[transition-state theory on HSE06-D3(BJ)//r²SCAN+rVV10] native copper oxide modeled as Cu2O(100) with 5.6 bridging OH nm⁻², reaction O-H* + Hf(NMe2)4 → O-Hf(NMe2)3* + HNMe2 (Hf(NMe2)4 = tetrakis(dimethylamido)hafnium) at a full inhibitor layer of 3-hexyne (bound by hexyne + H* → C6H11*; 2.8 per nm²), less one molecule per cell,, 1.43 nm² periodic slab, gas held at 10 Pa (remark: not checked against measurements; with estimated vibrations): log10 of the net rate per site in s⁻¹, ignoring competing reactions (150 °C) = -4.7, log10 of the net rate per site in s⁻¹, ignoring competing reactions (250 °C) = -5.0, log10 of the net rate per site in s⁻¹, ignoring competing reactions (350 °C) = -5.3
[transition-state theory on rev-vdW-DF2//r²SCAN+rVV10] amorphous Si3N4 with surface densities of 4.3 NH2 and 4.3 NH per nm², reaction N-H* + WF6 → N-WF5* + HF at a full inhibitor layer of acetic acid (bound by AcOH + NH2* → C2H3O2* + NH3; 4.3 per nm²), less one molecule per cell,, 1.16 nm² periodic slab, gas held at 10 Pa (remark: not checked against measurements; its edge-sharing tetrahedra may be unusually reactive; one patch of a glass that a learned potential made; the slab has a lower form; with estimated vibrations): log10 of the net rate per site in s⁻¹, ignoring competing reactions (250 °C) = -6.8, log10 of the net rate per site in s⁻¹, ignoring competing reactions (400 °C) = -5.4, log10 of the net rate per site in s⁻¹, ignoring competing reactions (550 °C) = -4.4
[transition-state theory on rev-vdW-DF2//r²SCAN+rVV10] TiN (100), bare, reaction [C4H9O3P]H* + RuCp2 → [C4H9O3P]Ru(C5H5)* + CpH (RuCp2 = bis(cyclopentadienyl)ruthenium) at a full inhibitor layer of butylphosphonic acid (bound by BuPO3H2 → PC4H10O3* + ½ H2; 5.6 per nm²), less one molecule per cell,, 1.78 nm² periodic slab, gas held at 10 Pa (remark: not checked against measurements; with estimated vibrations): log10 of the net rate per site in s⁻¹, ignoring competing reactions (150 °C) = -28.7, log10 of the net rate per site in s⁻¹, ignoring competing reactions (250 °C) = -23.1, log10 of the net rate per site in s⁻¹, ignoring competing reactions (350 °C) = -19.2
[transition-state theory on r²SCAN+rVV10] Ru(0001) with a (2×2) overlayer of 0.25 ML O in hcp hollow sites, reaction Ru(dmbd)(CO)3 → Ru(dmbd)(CO)2* + CO* (Ru(dmbd)(CO)3 = tricarbonyl(2,3-dimethylbutadiene)ruthenium), 1.01 nm² periodic slab, gas held at 10 Pa (remark: this method missed its lab check on sticking probabilities; the product can fall back, so it assumes a further step that takes 1 s): log10 of the net rate per site in s⁻¹, ignoring competing reactions (150 °C) = 1.6, log10 of the net rate per site in s⁻¹, ignoring competing reactions (250 °C) = 1.4, log10 of the net rate per site in s⁻¹, ignoring competing reactions (350 °C) = 1.3, log10 of the net rate per site in s⁻¹, ignoring competing reactions (450 °C) = 1.3
[transition-state theory on HSE06-D3(BJ)//r²SCAN+rVV10] a-TiO2 (4.1 OH/nm²), reaction O-H* + Mo(NtBu)2(NMe2)2 → O-Mo(NtBu)2(NMe2)* + HNMe2 (Mo(NtBu)2(NMe2)2 = bis(tert-butylimido)bis(dimethylamido)molybdenum), 1.46 nm² periodic slab, gas held at 10 Pa (remark: r2SCAN+rVV10 missed its lab check on sticking probabilities; a lower path may exist; one patch of a glass that a learned potential made; with estimated vibrations): log10 of the net rate per site in s⁻¹, ignoring competing reactions (150 °C) = 4.2, log10 of the net rate per site in s⁻¹, ignoring competing reactions (250 °C) = 4.1, log10 of the net rate per site in s⁻¹, ignoring competing reactions (350 °C) = 3.6, log10 of the net rate per site in s⁻¹, ignoring competing reactions (450 °C) = 2.8
[transition-state theory on optB88-vdW//r²SCAN+rVV10] bare (0001) face of cobalt, reaction [C2H5O]* + HfCl4 → Cl* + [C2H5O]HfCl3 at a full inhibitor layer of ethanol (bound by EtOH → C2H5O* + ½ H2; 5.4 per nm²), less one molecule per cell,, 1.47 nm² periodic slab, gas held at 10 Pa (remark: not checked against measurements; from a constrained structure, not a true saddle; other bonds change too; the reference layer relaxed to a lower form; the top may be a constrained point on the way into the layer; with estimated vibrations): log10 of the net rate per site in s⁻¹, ignoring competing reactions (150 °C) = 0.4, log10 of the net rate per site in s⁻¹, ignoring competing reactions (250 °C) = 0.5, log10 of the net rate per site in s⁻¹, ignoring competing reactions (350 °C) = 0.6
[transition-state theory on HSE06-D3(BJ)//r²SCAN+rVV10] a-SiO2 (4.1 OH/nm²), reaction O-H* + Hf(NEtMe)4 → O-Hf(NEtMe)3* + HNEtMe (Hf(NEtMe)4 = tetrakis(ethylmethylamido)hafnium) at a full inhibitor layer of acetic acid (bound by AcOH + OH* → C2H3O2* + H2O; 3.4 per nm²), 1.45 nm² periodic slab, gas held at 10 Pa (remark: not checked against measurements; from a constrained structure, not a true saddle; one patch of a glass that a learned potential made; the slab has a lower form; with estimated vibrations): log10 of the net rate per site in s⁻¹, ignoring competing reactions (150 °C) = -5.4, log10 of the net rate per site in s⁻¹, ignoring competing reactions (250 °C) = -5.9, log10 of the net rate per site in s⁻¹, ignoring competing reactions (350 °C) = -6.2
[transition-state theory on r²SCAN+rVV10] bare (111) face of copper, reaction [C6H6N]* + RuCp2 → C5H5* + [C6H6N]Ru(C5H5) (RuCp2 = bis(cyclopentadienyl)ruthenium) at a full inhibitor layer of aniline (bound by aniline → C6H6N* + ½ H2; 5.4 per nm²), less one molecule per cell,, 1.48 nm² periodic slab, gas held at 10 Pa (remark: not checked against measurements; a higher saddle may lie on the way; a lower path may exist; an inhibitor lifts off the surface, over an unknown barrier; from a constrained structure, not a true saddle; with estimated vibrations): log10 of the net rate per site in s⁻¹, ignoring competing reactions (150 °C) = -40.0, log10 of the net rate per site in s⁻¹, ignoring competing reactions (250 °C) = -32.3, log10 of the net rate per site in s⁻¹, ignoring competing reactions (350 °C) = -27.1
[transition-state theory on rev-vdW-DF2//r²SCAN+rVV10] bare (110) face of molybdenum, reaction Ru(EtCp)2 → C14H17Ru* + H* (by C-H scission; Ru(EtCp)2 = bis(ethylcyclopentadienyl)ruthenium) at a full inhibitor layer of 3-hexyne (bound by hexyne → C6H9* + ½ H2; 3.3 per nm²), 1.54 nm² periodic slab, gas held at 10 Pa (remark: not checked against measurements; an unconfirmed saddle; assumes that the H is carried off; the inhibitors move aside, over an unknown barrier; with estimated vibrations): log10 of the net rate per site in s⁻¹, ignoring competing reactions (150 °C) = -15.9, log10 of the net rate per site in s⁻¹, ignoring competing reactions (250 °C) = -13.2, log10 of the net rate per site in s⁻¹, ignoring competing reactions (350 °C) = -11.2
[transition-state theory on rev-vdW-DF2//r²SCAN+rVV10] amorphous HfO2 with 6.7 OH per nm², reaction O-H* + HfCpCl3 → O-HfCl3* + CpH (HfCpCl3 = trichloro(cyclopentadienyl)hafnium), 1.19 nm² cell, gas at 10 Pa (remark: this method missed its lab check on sticking probabilities; one patch of a glass that a learned potential made): log10 of the net rate per site in s⁻¹, ignoring competing reactions (150 °C) = 2.9, log10 of the net rate per site in s⁻¹, ignoring competing reactions (250 °C) = 4.0, log10 of the net rate per site in s⁻¹, ignoring competing reactions (350 °C) = 4.0, log10 of the net rate per site in s⁻¹, ignoring competing reactions (450 °C) = 4.0
[transition-state theory on HSE06-D3(BJ)//r²SCAN+rVV10] amorphous MoO3 with 4.1 OH per nm² (a model of molybdenum's native oxide), carrying the product of Mo(CO)6 → Mo(CO)5* + CO, reaction Mo(CO)5* + H2 → Mo(CO)4(H2)* + CO, 1.46 nm² periodic slab, gas held at 10 Pa (remark: not checked against measurements; from a constrained structure, not a true saddle; its electronic state is in doubt; one patch of a glass that a learned potential made; the precursor's own reaction is doubtful; with estimated vibrations): log10 of the net rate per site in s⁻¹, ignoring competing reactions (150 °C) = -11.7, log10 of the net rate per site in s⁻¹, ignoring competing reactions (250 °C) = -8.7, log10 of the net rate per site in s⁻¹, ignoring competing reactions (350 °C) = -6.7, log10 of the net rate per site in s⁻¹, ignoring competing reactions (450 °C) = -5.2
[transition-state theory on rev-vdW-DF2//r²SCAN+rVV10] bare (110) face of tungsten, reaction [C5H14NSi]* + MoCp2H2 → H* + [C5H14NSi]MoH(C5H5)2* (MoCp2H2 = bis(cyclopentadienyl)dihydridomolybdenum) at a full inhibitor layer of (dimethylamino)trimethylsilane (bound by SiMe3(NMe2) → SiC5H14N* + ½ H2; 2.0 per nm²), 1.48 nm² periodic slab, gas held at 10 Pa (remark: not checked against measurements; a structure isn't fully relaxed; from a constrained structure, not a true saddle; the final products' energy is unknown; with estimated vibrations): log10 of the net rate per site in s⁻¹, ignoring competing reactions (150 °C) = -44.4, log10 of the net rate per site in s⁻¹, ignoring competing reactions (250 °C) = -36.1, log10 of the net rate per site in s⁻¹, ignoring competing reactions (350 °C) = -30.5